crystal, space group, case, theory, remark, orientationally averaged effective hole mass (harmonic average) [m_e]
LaAgTa2O7, I-4m2, -2% uniaxial strain along [110], r2SCAN+D3(BJ), doubtful, 4.640